Simulation summary

Formula & Space group & Case & Theory & Remark & Result \\
\hline
strontium zinc oxide Sr$_2$ZnO$_3$ & Immm & - & EV93 & doubtful & hole effective mass (harmonic mean over directions) 1.080 m₀ \\
Nb-Ni-Co compound Nb$_2$Ni$_3$Co & R$\bar{3}$m & P = 10 GPa & DFT-PBEsol & - & volume 12.0 Å³ per atom \\